Simulation summary

| formula | space group | system | method | remark | result |
|---|---|---|---|---|---|
| zinc-blende GaP | F-43m | interstitial Mo, in the lowest form on its migration path | PBEsol | not checked against measurements | diagonal component of the isotropic elastic dipole tensor, P11 = P22 = P33 (charge state 0, positive for lattice expansion) 2.5 eV |
| Ru(dmpd)2 adsorbed on Ru(0001) precovered with 3.8 NH per nm² | - | 1.59 nm² cell, dmpd: 2,4-dimethylpentadienyl | r²SCAN+rVV10//rev-vdW-DF2 | the same calculation in rev-vdW-DF2 missed its lab check on clean surfaces | adsorption energy E_ads (negative = bound) -1.14 eV |
| Si(100)-(2×1):H with one H bonded to each Si of every dimer | - | band of the C-C stretch of CH2 bonded to C and Si (mixed with the rock of CH3 bonded to C; wag of CH2 bonded to C and Si; the higher in wavenumber of 2 such; one mode per cell) at the reacting site after the step Si-H* + Si(nPr)Cl3 → Si-Si(nPr)Cl2* + HCl, 1.2 nm² cell | PBEsol | the product may have lower forms | mean bond length ⟨r⟩ of the stretching bonds 1.527 Å |
| amorphous indium zinc oxide with an atomic In:Zn ratio of 5:1 | - | In atom (bonded to 6 O; to 5 O without the defect; 2.75 Å from the defect) at interstitial H (charge +1; as a hydroxyl; nearest metals Zn at 2.4 Å, In at 2.6 Å, Zn at 2.7 Å, In at 2.7 Å and In at 2.8 Å) | LAK on r²SCAN geometries | such values missed their lab check, which had only other elements; a learned potential made the glass | ¹¹⁵In nuclear quadrupole coupling constant (C_Q) -238 MHz |
| polar orthorhombic (Pca21) Hf0.5Zr0.5O2 with Se on 1.56% of the anion sites | - | stress-free, one quasi-random Hf16Zr16O63Se cell, lowest unconstrained path found for polarization reversal in 32 formula units | HSE06 on r²SCAN+rVV10 geometries | not checked against measurements | ferroelectric switching barrier 49.9 meV per formula unit |
| cubic BAs | F-43m | Cr on B's site, net spin 2 μB at charge +1 and 3 μB at charge 0 | HISS | may be a broken-symmetry spin state; such values missed their lab check | vertical emission energy for radiative electron capture at charge state +1 1.64 eV; vertical photoionization energy for electron emission from charge state 0 2.03 eV; vertical transition energy for radiative hole capture, initial charge state 0 0.12 eV; vertical absorption energy for exciting a valence band electron to the defect at charge +1 0.51 eV |
| Ta | Im-3m | Ag migration by the vacancy mechanism, path: the lowest for long-range travel, on Ta's site, paired with a vacancy of Ta | r²SCAN | - | Em 1.12 eV |
| isolated neutral Tc–Re atom pair | - | lowest electronic state found, relative to the separate atoms | scalar-relativistic PBE0 | not checked against measurements; lacks spin-orbit coupling, which matters here | pair potential V(r) at r = 1.8 Å -1.253 eV; pair potential V(r) at r = 2 Å -2.131 eV |